Compound & Method & Remark & Result \\
\hline
PdSi in contact with Ga$_{2}$AsP(110) & r²SCAN with HSE06 band edges & this method failed a lab check: a barrier's change between two contacts on one III–V crystal; this method failed a lab check: a barrier's change between two nitrides or other such compounds on Si or Ge & electron barrier 1.16 eV; hole barrier 0.650 eV \\
Cu$_{2}$ZnSnS$_{4}$(100) covered by BiOBr(001) & r²SCAN+rVV10 & - & work of separation 0.201 J/m² \\